DFT results

CoCuSi4 (R-3m), (11-20) surface, 7.7 Å film / PBEsol / density of states within about 0.2 eV of the Fermi energy 0.320 states/eV per atom